{"formula": "the aqueous cleavage of the Si-F bond of SiH3-F by water", "case": "3 further explicit waters, in pure water, associative path", "xc": "ωB97M-V/C-PCM//B3LYP-D4", "remark": "this method missed its lab check; the change with temperature is unreliable", "log10 k (Eyring, per bond, k in s⁻¹, 80 °C, pure water)": 0.9, "log10 k (Eyring, per bond, k in s⁻¹, 160 °C, pure water)": 1.8}
{"formula": "oxidation of the Si–Si bond in the silicon cluster model SiH₂(SiH₃)-SiH₃ by HO₂⁻ in aqueous solution", "case": "with 3 extra water molecules treated explicitly, 1 mol L⁻¹ etchant, oxidation via a multistep mechanism", "xc": "PBE0-D3(BJ)/SMD//B3LYP-D4", "remark": "this method missed its lab check; the change with temperature is unreliable", "decadic logarithm of the Eyring–Polanyi rate per bond in s⁻¹ at 80 °C with etchant at 1 mol dm⁻³": 5.2}
{"formula": "water-induced Si–O bond rupture facilitated by aqueous H₃PO₄ in the organosilicate low-k model compound Si(CH₃)(OH)₂-OSiH₃", "case": "with 3 extra explicit water molecules and 1 M etchant, via an associative route", "xc": "LC-ωPBE-D3(BJ)/SMD//B3LYP-D4", "remark": "this method missed its lab check; the change with temperature is unreliable", "decadic logarithm of the Eyring–Polanyi rate per bond in s⁻¹ at 80 °C with etchant at 1 mol dm⁻³": -2.1, "decadic logarithm of the Eyring–Polanyi rate per bond in s⁻¹ at 160 °C with etchant at 1 mol dm⁻³": -1.1}
{"formula": "aqueous cleavage of the Si-O bond of Si(OH)2-O in the ring Si(OH)2O(Si(OH)2O) (a cluster model of strained SiO2) by water", "case": "associative pathway in pure water, 3 extra explicit H2O", "xc": "r2SCAN-D4/SMD//B3LYP-D4", "remark": "this method missed its lab check; the change with temperature is unreliable", "log10 k (Eyring, per bond, k in s⁻¹, 80 °C, pure water)": 10.2, "log10 k (Eyring, per bond, k in s⁻¹, 160 °C, pure water)": 9.4}
{"formula": "aqueous oxidation of the Si-Si bond of Si(OH)-Si under the dimer of a nine-atom cage cut from Si(100) and capped with H (a cluster model of silicon) by HO2⁻", "case": "with 3 extra water molecules treated explicitly, 1 mol L⁻¹ etchant, oxidation via a multistep mechanism", "xc": "r2SCAN-D4/SMD//B3LYP-D4", "remark": "this method missed its lab check; the change with temperature is unreliable", "decadic logarithm of the Eyring–Polanyi rate per bond in s⁻¹ at 80 °C with etchant at 1 mol dm⁻³": 7.7}
{"formula": "aqueous cleavage of the Si-N bond of Si(OH)3-NHSiH3 (a cluster model of silicon nitride) by water (helped by NH4⁺)", "case": "with 3 extra explicit water molecules and 1 M etchant, via an associative route", "xc": "r2SCAN-D4/SMD//B3LYP-D4", "remark": "this method missed its lab check; the change with temperature is unreliable; ωB97M-V's Si-N barriers are far below those from measured etch rates", "decadic logarithm of the Eyring–Polanyi rate per bond in s⁻¹ at 80 °C with etchant at 1 mol dm⁻³": 2.7}
{"formula": "aqueous Si-O scission with F⁻ as the etching species (Si(OH)F₂-OSiH₃ cluster for SiO₂)", "case": "no further explicit waters, etchant at 1 mol/L, associative path", "xc": "ωB97M-V/C-PCM//B3LYP-D4", "remark": "this method missed its lab check; the change with temperature is unreliable; with so few waters the separated reactants lie too high, so the etchant seems too reactive", "decadic logarithm of the Eyring–Polanyi rate per bond in s⁻¹ at 80 °C with etchant at 1 mol dm⁻³": -1.2}
{"formula": "oxidative reaction of CH3C(O)OOH with the Si–Si linkage of the silicon model cluster SiH₂(OH)–SiH₂F in aqueous medium", "case": "with 3 extra water molecules treated explicitly, 1 mol L⁻¹ etchant, oxidation via a multistep mechanism", "xc": "ωB97M-V/C-PCM//B3LYP-D4", "remark": "this method missed its lab check; the change with temperature is unreliable", "decadic logarithm of the Eyring–Polanyi rate per bond in s⁻¹ at 80 °C with etchant at 1 mol dm⁻³": 0.1}
{"formula": "Si–Si bond cleavage by water in the Si cluster model SiH₂(OH)-Si(SiH₃)₃ in the aqueous phase", "case": "extra explicit H2O: 3, medium: pure water, mechanism: direct with no adduct", "xc": "PBE0-D3(BJ)/SMD//B3LYP-D4", "remark": "this method missed its lab check; the change with temperature is unreliable", "log10 k (Eyring, per bond, k in s⁻¹, 80 °C, pure water)": 0.8, "log10 k (Eyring, per bond, k in s⁻¹, 160 °C, pure water)": 1.8}
{"formula": "water-induced Si-C bond scission in the Si(CH₂SiH₃)₂(OH)-CH₂SiH₃ cluster model of SiC or SiCO in aqueous solution", "case": "extra explicit H2O: 3, medium: pure water, mechanism: direct with no adduct", "xc": "ωB97M-V/C-PCM//B3LYP-D4", "remark": "this method missed its lab check; the change with temperature is unreliable", "log10 k (Eyring, per bond, k in s⁻¹, 80 °C, pure water)": -16.1, "log10 k (Eyring, per bond, k in s⁻¹, 160 °C, pure water)": -12.2}
{"formula": "Nb-N cleavage by aqueous OH⁻ etchant on surface-oxidized Nb nitride (surface cluster model NbO(OH)₂-NHNbO(OH)₂)", "case": "3 extra explicit H2O, [etchant] = 1 M, hydrolysis pathway", "xc": "ωB97M-V/C-PCM//B3LYP-D4", "remark": "this method missed its lab check; the change with temperature is unreliable; the metal has fewer neighbors than in many solids, so may react far more easily than its film; the metal may hold too few waters; ωB97M-V's barriers on metals are below measured ones; forms with a further bridge, which can be much lower, were left out", "decadic logarithm of the Eyring–Polanyi rate per bond in s⁻¹ at 80 °C with etchant at 1 mol dm⁻³": 3.8}
{"formula": "aqueous cleavage of the Si-O bond of Si(OH)-O at a bridgehead of the cage Si(OSiH2O)3SiH (a cluster model of SiO2) by F⁻", "case": "with 3 extra explicit water molecules and 1 M etchant, via an associative route", "xc": "LC-ωPBE-D3(BJ)/SMD//B3LYP-D4", "remark": "this method missed its lab check; the change with temperature is unreliable", "decadic logarithm of the Eyring–Polanyi rate per bond in s⁻¹ at 80 °C with etchant at 1 mol dm⁻³": 1.0}
{"formula": "aqueous Si-Ge scission with F⁻ as the etching species (Si(GeH₃)(OH)₂-GeH₃ cluster for SiGe)", "case": "with 3 extra explicit water molecules and 1 M etchant, via an associative route", "xc": "DLPNO-CCSD(T)/CBS//B3LYP-D4 plus ωB97M-V/SMD solvation", "remark": "this method missed its lab check; the change with temperature is unreliable; ωB97M-V's barriers for Ge and SiGe are far above those from measured etch rates", "decadic logarithm of the Eyring–Polanyi rate per bond in s⁻¹ at 80 °C with etchant at 1 mol dm⁻³": 3.8}
{"formula": "the aqueous cleavage of the Si-O bond of Si(OH)3-OSiH3 (a cluster model of SiO2) by acid hydrolysis with H3O⁺", "case": "no further explicit waters, etchant at 1 mol/L, associative path", "xc": "ωB97M-V/C-PCM//B3LYP-D4", "remark": "this method missed its lab check; the change with temperature is unreliable; with so few waters the separated reactants lie too high, so the etchant seems too reactive", "decadic logarithm of the Eyring–Polanyi rate per bond in s⁻¹ at 80 °C with etchant at 1 mol dm⁻³": 4.3, "decadic logarithm of the Eyring–Polanyi rate per bond in s⁻¹ at 160 °C with etchant at 1 mol dm⁻³": 4.9}
{"formula": "the aqueous cleavage of the Si-C bond of Si(CH2SiH3)2F-CH2SiH3 (a cluster model of SiC or SiCO) by OH⁻", "case": "3 further explicit waters, etchant at 1 mol/L, associative path", "xc": "ωB97M-V/C-PCM//B3LYP-D4", "remark": "this method missed its lab check; the change with temperature is unreliable", "decadic logarithm of the Eyring–Polanyi rate per bond in s⁻¹ at 80 °C with etchant at 1 mol dm⁻³": -2.7}
{"formula": "Si-C cleavage by F⁻(aq) in Si(OH)₃-CH(SiH₃)₂ (cluster model for SiC or SiCO)", "case": "with 3 extra explicit water molecules and 1 M etchant, via an associative route", "xc": "LC-ωPBE-D3(BJ)/SMD//B3LYP-D4", "remark": "this method missed its lab check; the change with temperature is unreliable", "decadic logarithm of the Eyring–Polanyi rate per bond in s⁻¹ at 80 °C with etchant at 1 mol dm⁻³": -7.5}